Calculated properties

We ran HSE06 hybrid DFT on Heusler AlTaRu2 and found that its calculated minimum vertical gap between the valence and conduction bands is 0.91 eV, its calculated electronic band gap E_g with SOC included is 0.40 eV and its calculated minimum direct band gap with spin-orbit coupling is 0.75 eV.
We ran r2SCAN meta-GGA on Co2ZrB2 (space group I4/mmm) (remark: metallic, and in good metals electrons carry most of the heat) and found that its bulk/shear modulus ratio is 1.42, its speed of sound (longitudinal) is 7.93 km/s, its transverse speed of sound is 4.78 km/s, its average elastic wave velocity v_m is 5.29 km/s, its Debye temperature (Θ_D) is 725 K and its minimum lattice thermal conductivity κ_min is 2.1 W/(m·K).